At the r²SCAN with semicore states level, a Ga atom (bonded to 4 O at 1.83 to 1.86 Å) in amorphous Ga-Zn oxide (Ga:Zn = 5:1) (defect-free, quenched sample 8) (remark: such values missed their lab check; a learned potential made the glass) shows a quadrupole interaction constant C_Q of the ⁷¹Ga nucleus of 10.7 MHz.

According to r²SCAN, a Ga atom (bonded to 4 O; 3.70 Å from the defect) at an O vacancy with one H 2.3 Å away (charge -1; as H on metal; the missing O was bonded to 2 Ga and 1 Zn; the metals nearest to the vacant site are Zn at 1.2 Å, Ga at 1.7 Å, Ga at 2.5 Å, Ga at 3.0 Å and Ga at 3.1 Å) in Ga-Zn-O in the amorphous phase (Ga:Zn at. ratio 2:1) (remark: such values missed their lab check; a learned potential made the glass; metals trap two of the electrons; the sign means little, as η is near 1) has a quadrupole interaction constant C_Q of the ⁷¹Ga nucleus of 17.9 MHz and an EFG asymmetry parameter η of 0.90.

At the r²SCAN level, a Ga atom (bonded to 5 O; 2.63 Å from the defect) at an O vacancy holding one H (charge -1; as H on metal; the missing O was bonded to 1 In and 2 Ga; nearest metals Ga at 1.6 Å, In at 1.7 Å, Ga at 2.2 Å, Ga at 3.3 Å and In at 3.4 Å) in amorphous In-Ga oxide (In:Ga = 1:5) (remark: such values missed their lab check; a learned potential made the glass; metals trap two of the electrons, and in HSE06 such forms are almost never as stable as charge +1; includes a lasting rearrangement of the glass) shows a quadrupole interaction constant C_Q of the ⁷¹Ga nucleus of 15.7 MHz and an EFG asymmetry parameter η of 0.41.